First-principles data

formula  space group  theory  ΔHf [eV/atom]
DySc2Bi  Cmcm  r²SCAN  -0.57